Simulation summary

According to HISS, W on Ga's site with added H near the interface of amorphous Al2O3 on β-Ga2O3(-201) (2.3 Å into the β-Ga2O3 from interface 1) (remark: one site in one model; the passivant doesn't stay bonded at the defect; its depth differs with its charge; not checked against measurements) has an E(+4/+3) − EV(β-Ga₂O₃) of 2.71 eV, an E(+3/+2) − EV(β-Ga₂O₃) of 3.54 eV and an E(+2/0) − EV(β-Ga₂O₃) of 5.06 eV.
According to TASK, an O vacancy near the interface of amorphous SiO2 on β-Ga2O3(-201) (4.2 Å into the amorphous SiO2 from interface 2, at a site bonded to 2 Si) (remark: one site in one model; the same calculation in HSE06 missed its lab check) has an E(+2/+1) − EV(β-Ga₂O₃) of 2.28 eV and an E(+1/0) − EV(β-Ga₂O₃) of 2.61 eV.